[r²SCAN] As2BaSr2 (P-3m1) (remark: doubtful: two programs disagree under PBEsol): V/N = 36.6 Å3/atom
[LDA] CrIr2 (Fmmm): V/N = 13.0 Å3/atom